Calculated properties

[DFT-r2SCAN] Ti2Pd3Cu4 in C2/m, No. 12: Ti 3d PDOS per atom integrated over occupied states = 2.8, E_F-referenced center of mass of the occupied Ti 3d partial DOS = -2.52 eV, Pd 4d PDOS per atom integrated over occupied states = 9.3, E_F-referenced center of mass of the occupied Pd 4d partial DOS = -3.77 eV, Cu 3d PDOS per atom integrated over occupied states = 9.7, E_F-referenced center of mass of the occupied Cu 3d partial DOS = -3.16 eV
[r2SCAN+rVV10] Rb2AsH in Cmcm, No. 63: Rb 4p PDOS per atom integrated over occupied states = 6.0, VBM-referenced center of mass of the occupied Rb 4p partial DOS = -11.69 eV, As 4s PDOS per atom integrated over occupied states = 1.7, VBM-referenced center of mass of the occupied As 4s partial DOS = -9.13 eV, As 4p PDOS per atom integrated over occupied states = 4.4, VBM-referenced center of mass of the occupied As 4p partial DOS = -0.91 eV
[r2SCAN+rVV10] SnS2 in R-3m, No. 166: Sn 5s PDOS per atom integrated over occupied states = 1.2, VBM-referenced center of mass of the occupied Sn 5s partial DOS = -7.56 eV, Sn 5p PDOS per atom integrated over occupied states = 2.0, S 3p PDOS per atom integrated over occupied states = 4.5, VBM-referenced center of mass of the occupied S 3p partial DOS = -1.95 eV
[DFT-r2SCAN] LaPd9Cu3 in C2/m, No. 12: La 5d PDOS per atom integrated over occupied states = 1.9, E_F-referenced center of mass of the occupied La 5d partial DOS = -2.82 eV, La 4f PDOS per atom integrated over occupied states = 0.2, E_F-referenced center of mass of the occupied La 4f partial DOS = -1.95 eV, Pd 4d PDOS per atom integrated over occupied states = 9.4, E_F-referenced center of mass of the occupied Pd 4d partial DOS = -2.40 eV